crystal & symmetry & functional & result & experimental value \\
\hline
Gd2Ru3Pt & R-3m & SevenNet-0 (machine-learned potential) & C44 19.55 GPa; Poisson's ratio (Voigt–Reuss–Hill average) 0.448; speed of sound (longitudinal, polycrystalline) 4.011 km s⁻¹; transverse wave speed cT in a polycrystalline solid 1.235 km s⁻¹; Debye temperature ΘD from the average sound velocity 158.5 K & - \\
NaSr2InI6 & R3 & MACE-MPA-0 (machine-learned potential) & C44 6.90 GPa; ω_max(Γ) of the simulation cell 123.0 1/cm; Poisson's ratio (Voigt–Reuss–Hill average) 0.347; speed of sound (longitudinal, polycrystalline) 2.344 km s⁻¹; transverse wave speed cT in a polycrystalline solid 1.134 km s⁻¹; Debye temperature ΘD from the average sound velocity 105.4 K & - \\
CdGaAsSe & R3m & PET-OMat-S+D3(BJ) (machine-learned potential) & C44 21.97 GPa; Poisson's ratio (Voigt–Reuss–Hill average) 0.307; speed of sound (longitudinal, polycrystalline) 4.043 km s⁻¹; transverse wave speed cT in a polycrystalline solid 2.133 km s⁻¹; Debye temperature ΘD from the average sound velocity 241.0 K & - \\
Ti2PtNiGe2 & R3m & SevenNet-l3i5 (machine-learned potential) & C44 44.50 GPa; Poisson's ratio (Voigt–Reuss–Hill average) 0.363; speed of sound (longitudinal, polycrystalline) 5.057 km s⁻¹; transverse wave speed cT in a polycrystalline solid 2.342 km s⁻¹; Debye temperature ΘD from the average sound velocity 309.2 K & - \\
CaMoO4 (calcium molybdenum oxide) & I4_1/amd & PBEsol & C44 23.49 GPa; ω_max(Γ) of the simulation cell 926.0 1/cm; Poisson's ratio (Voigt–Reuss–Hill average) 0.342; speed of sound (longitudinal, polycrystalline) 5.529 km s⁻¹; transverse wave speed cT in a polycrystalline solid 2.713 km s⁻¹; Debye temperature ΘD from the average sound velocity 369.7 K & CaMoO4 (I41/a): longitudinal speed of sound 5.634 km/s (293 K, Hill average from single-crystal elastic constants), transverse speed of sound 3.06 km/s (293 K, Hill average from single-crystal elastic constants), Debye temperature 432.8 K (298 K, from elastic constants, Hill average from single-crystal elastic constants, ultrasonic pulse); CaMoO4 (tetragonal, I41/a): Poisson's ratio 0.286 (single crystal, 298 K, Hill average of single-crystal constants, adiabatic, ultrasonic pulse) \\
MgAl2GeN4 & I-4 & PET-MAD-S 1.6 (machine-learned potential) & C44 167.5 GPa; Poisson's ratio (Voigt–Reuss–Hill average) 0.239; speed of sound (longitudinal, polycrystalline) 9.352 km s⁻¹; transverse wave speed cT in a polycrystalline solid 5.476 km s⁻¹; Debye temperature ΘD from the average sound velocity 811.9 K & - \\
MnNi7 & Fm-3m & PBEsol & C44 149.4 GPa; highest spin magnetic moment among all atomic sites 3.162 μB; Poisson's ratio (Voigt–Reuss–Hill average) 0.286; speed of sound (longitudinal, polycrystalline) 6.275 km s⁻¹; transverse wave speed cT in a polycrystalline solid 3.434 km s⁻¹; Debye temperature ΘD from the average sound velocity 518.7 K & - \\
Hg7S3SeTe3 & R3m & PET-OMat-S (machine-learned potential) & C44 12.47 GPa; Poisson's ratio (Voigt–Reuss–Hill average) 0.337; speed of sound (longitudinal, polycrystalline) 2.806 km s⁻¹; transverse wave speed cT in a polycrystalline solid 1.391 km s⁻¹; Debye temperature ΘD from the average sound velocity 146.9 K & - \\
RbMoSeO6 & P312 & MACE-MPA-0 (machine-learned potential) & C44 7.53 GPa; Poisson's ratio (Voigt–Reuss–Hill average) 0.323; speed of sound (longitudinal, polycrystalline) 3.969 km s⁻¹; transverse wave speed cT in a polycrystalline solid 2.028 km s⁻¹; Debye temperature ΘD from the average sound velocity 263.1 K & - \\
Nb2Ni & I4/mcm & SevenNet-0 (machine-learned potential) & C44 34.67 GPa; Poisson's ratio (Voigt–Reuss–Hill average) 0.431; speed of sound (longitudinal, polycrystalline) 5.352 km s⁻¹; transverse wave speed cT in a polycrystalline solid 1.862 km s⁻¹; Debye temperature ΘD from the average sound velocity 250.7 K & - \\
HfZrSiGeO8 & I-4m2 & PBEsol & C44 93.32 GPa; ω_max(Γ) of the simulation cell 962.0 1/cm; energy of mixing ΔE_mix (reference states: HfZrGe2O8 and HfZrSi2O8, both in space group I-4m2) 6.036 meV per atom; Poisson's ratio (Voigt–Reuss–Hill average) 0.308; speed of sound (longitudinal, polycrystalline) 7.474 km s⁻¹; transverse wave speed cT in a polycrystalline solid 3.933 km s⁻¹ & - \\
Cu6AlGe & P-6m2 & SevenNet-0 (machine-learned potential) & C44 21.40 GPa; Poisson's ratio (Voigt–Reuss–Hill average) 0.403; speed of sound (longitudinal, polycrystalline) 4.347 km s⁻¹; transverse wave speed cT in a polycrystalline solid 1.755 km s⁻¹; Debye temperature ΘD from the average sound velocity 253.9 K & - \\